LiNbAl2 [P4/mmm] by a learned potential, which relaxed it where DFT didn't => MLFF-relaxed volume 16.38 Å^3/atom, formation energy (MLIP relaxation, no DFT) -0.211 eV atom⁻¹, energy above the convex hull after relaxation with a machine-learned potential alone 108 meV atom⁻¹
CsTaO3 [P4mm] by a learned potential, which relaxed it where DFT didn't => MLFF-relaxed volume 17.64 Å^3/atom, formation energy (MLIP relaxation, no DFT) -2.815 eV atom⁻¹, energy above the convex hull after relaxation with a machine-learned potential alone 53 meV atom⁻¹